formula	system	method	remark	result
bare Ru(0001)	reaction Ru(EtCp)(dmpd) → C14H19Ru* + H* (by C-H scission; Ru(EtCp)(dmpd) = (2,4-dimethylpentadienyl)(ethylcyclopentadienyl)ruthenium) at a full inhibitor layer of pyridine (bound by pyridine → pyridine*; 2.5 per nm²), less one molecule per cell,, 1.57 nm² cell	r2SCAN+rVV10	an unconfirmed saddle	reacting C-H distance at the transition state 1.39 angstrom; reacting H-Ru distance at the transition state 1.70 angstrom; reacting C-Ru distance at the transition state 2.31 angstrom
clean W(110) surface	reaction Hf(NEtMe)4 → C12H31HfN4* + H* (by C-H scission; Hf(NEtMe)4 = tetrakis(ethylmethylamido)hafnium) at a full inhibitor layer of (dimethylamino)trimethylsilane (bound by SiMe3(NMe2) → SiC5H14N* + ½ H2; 2.0 per nm²), 1.48 nm² supercell	r2SCAN+rVV10	the inhibitors move aside, over an unknown barrier	reacting C-H distance at the transition state 1.48 angstrom; reacting H-W distance at the transition state 1.82 angstrom; reacting C-W distance at the transition state 2.41 angstrom